formula; case; functional; remark; result
(101) face of alpha-cristobalite SiO2 carrying 4.9 hydroxyls per square nanometre as single silanols; "C atom (in C10H26MoN3O; bonded to 3 H and C; one of 6 alike) of the adsorbed product of the step O-Mo(NtBu)2(NMe2)* + H2O → O-Mo(NtBu)(NHtBu)(NMe2)(OH)* (earlier: Mo(NtBu)2(NMe2)2 binds at O-H and loses NMe2 as HNMe2), coverage 0.61 per nm²"; r2SCAN+rVV10; the product may have lower forms; "bond length C-H 1.09 Å; bond length C-C 1.52 Å; height above the adsorbate-free surface's top heavy atom 4.9 Å"
clean c-TaN(100) with a distorted structure; C atom (bonded to H, 2 C and Pt) of intact adsorbed Pt(MeCp)Me3, coverage 0.65 per nm²; r2SCAN+rVV10; "the thin slab distorts; the surface is metastable, as it has a lower form; partly dissociated, with a bond stretched by over 18%"; "bond length C-H 1.09 Å; shortest bond length C-C 1.40 Å; longest bond length C-C 1.45 Å; bond length C-Pt 2.40 Å; height above the adsorbate-free surface's top heavy atom 3.4 Å"